Simulation summary

the gas-phase ion-pair formation e⁻ + InMe(vinyl) → InMe⁺ + C2H3⁻ + e⁻ was studied in CCSD(T)//ωB97X-D3(BJ) (remark: not checked against measurements), where its thermodynamic threshold energy at 0 K equals 8.15 eV. the gas-phase dissociative electron attachment e⁻ + CH3CF3 → CF3CH2⁻ + H (parent molecule: 1,1,1-trifluoroethane) was studied in ωB97M-V//ωB97X-D3(BJ) (remark: not checked against measurements), where its thermodynamic threshold energy at 0 K equals 3.01 eV. Within ωB97M-V//ωB97X-D3(BJ), the gas-phase dissociative electron attachment e⁻ + Sb(CF3)3 → Sb(CF3)2⁻ + CF3 (remark: not checked against measurements) is found to have a thermodynamic threshold energy at 0 K of -0.11 eV. Within CCSD(T)//ωB97X-D3(BJ), the S(OH)⁻ + O dissociation channel of electron attachment to an isolated SO(OH) molecule (remark: not checked against measurements) is found to have a thermodynamic threshold energy at 0 K of 3.27 eV. Within r2SCAN-D4//ωB97X-D3(BJ), the gas-phase dissociative ionization e⁻ + HfCpMe → HfMe + Cp⁺ + 2 e⁻ (remark: not checked against measurements) is found to have a thermodynamic threshold energy at 0 K of 12.56 eV. Within ωB97M-V//ωB97X-D3(BJ), the AlCl(NSi2H6)⁻ + Cl dissociation channel of electron attachment to an isolated AlCl2(NSi2H6) molecule (remark: not checked against measurements) is found to have a thermodynamic threshold energy at 0 K of 2.81 eV. Within CCSD(T)//ωB97X-D3(BJ), the gas-phase dissociative ionization e⁻ + BF3(OMe2) → BF2(OMe2)⁺ + F + 2 e⁻ (remark: not checked against measurements) is found to have a thermodynamic threshold energy at 0 K of 12.38 eV. the gas-phase dissociative electron attachment e⁻ + W(OMe)2 → W(OMe) + OCH3⁻ was studied in r2SCAN-D4//ωB97X-D3(BJ) (remark: not checked against measurements; a ground state's spin is unsure), where its thermodynamic threshold energy at 0 K equals 3.63 eV. Within B2GP-PLYP-D3(BJ)//ωB97X-D3(BJ), the EI fragmentation pathway WF + e⁻ → W⁺ + F + 2e⁻ (gas phase) (remark: not checked against measurements; includes a large, rough spin-orbit shift) is found to have a thermodynamic threshold energy at 0 K of 13.00 eV. the gas-phase dissociative ionization e⁻ + IrCp(PH3) → Ir(PH3) + Cp⁺ + 2 e⁻ was studied in r2SCAN-D4//ωB97X-D3(BJ) (remark: not checked against measurements), where its thermodynamic threshold energy at 0 K equals 11.47 eV. the gas-phase dissociative electron attachment e⁻ + BH3(NH3) → BH2(NH3)⁻ (as loosely held pieces) + H was studied in ωB97M-V//ωB97X-D3(BJ) (remark: not checked against measurements), where its thermodynamic threshold energy at 0 K equals 2.70 eV. the gas-phase ion-pair formation e⁻ + SiF3(NEtMe) → SiF3⁻ + NEtMe⁺ (rearranged) + e⁻ was studied in r2SCAN-D4//ωB97X-D3(BJ) (remark: not checked against measurements), where its thermodynamic threshold energy at 0 K equals 7.36 eV. Within PBE0-D3(BJ)//ωB97X-D3(BJ), the gas-phase dissociative ionization e⁻ + C2F5Cl → CF2ClCF2 + F⁺ + 2 e⁻ (parent molecule: chloropentafluoroethane) is found to have a thermodynamic threshold energy at 0 K of 22.55 eV. dissociative electron ionisation of an isolated TaCl2Br molecule giving neutral TaClBr, Cl⁺ and 2 outgoing electrons was studied in r2SCAN-D4//ωB97X-D3(BJ) (remark: not checked against measurements; a ground state's spin is unsure), where its thermodynamic threshold energy at 0 K equals 17.84 eV. the gas-phase dissociative ionization e⁻ + 1,3-C4H6 → CH2CHCCH2⁺ + H + 2 e⁻ (parent molecule: 1,3-butadiene) was studied in PBE0-D3(BJ)//ωB97X-D3(BJ), where its thermodynamic threshold energy at 0 K equals 11.62 eV. the gas-phase dissociative ionization e⁻ + Hmmp → CH3OCHC(CH3)2OH⁺ + H + 2 e⁻ (parent molecule: 1-methoxy-2-methyl-2-propanol) was studied in ωB97M-V//ωB97X-D3(BJ), where its thermodynamic threshold energy at 0 K equals 10.33 eV. the B(NH2)2⁻ + F dissociation channel of electron attachment to an isolated BF(NH2)2 molecule was studied in r2SCAN-D4//ωB97X-D3(BJ) (remark: not checked against measurements), where its thermodynamic threshold energy at 0 K equals 7.15 eV. Within r2SCAN-D4//ωB97X-D3(BJ), the gas-phase dissociative ionization e⁻ + Si(tBu)F3 → SiF3⁺ + tBu + 2 e⁻ (remark: not checked against measurements) is found to have a thermodynamic threshold energy at 0 K of 12.78 eV. the TaCl2⁻ + I dissociation channel of electron attachment to an isolated TaCl2I molecule was studied in CCSD(T)//ωB97X-D3(BJ) (remark: not checked against measurements; a ground state's spin is unsure), where its thermodynamic threshold energy at 0 K equals 1.61 eV. the gas-phase dissociative electron attachment e⁻ + TiCpBr → TiBr + Cp⁻ was studied in r2SCAN-D4//ωB97X-D3(BJ) (remark: not checked against measurements), where its thermodynamic threshold energy at 0 K equals 2.77 eV. Within PBE0-D3(BJ)//ωB97X-D3(BJ), the gas-phase ion-pair formation e⁻ + MoOF4 → MoF4⁺ + O⁻ + e⁻ (remark: not checked against measurements) is found to have a thermodynamic threshold energy at 0 K of 13.75 eV. the gas-phase dissociative electron attachment e⁻ + CH2FI → CHFI + H⁻ was studied in CCSD(T)//ωB97X-D3(BJ) (remark: not checked against measurements), where its thermodynamic threshold energy at 0 K equals 3.48 eV. the gas-phase ion-pair formation e⁻ + IrMe2 → IrMe⁺ + CH3⁻ + e⁻ was studied in r2SCAN-D4//ωB97X-D3(BJ) (remark: not checked against measurements), where its thermodynamic threshold energy at 0 K equals 11.03 eV. I⁻ formation from gaseous InI3 by electron-induced ion-pair dissociation, leaving InI2⁺ was studied in PBE0-D3(BJ)//ωB97X-D3(BJ) (remark: not checked against measurements), where its thermodynamic threshold energy at 0 K equals 6.98 eV.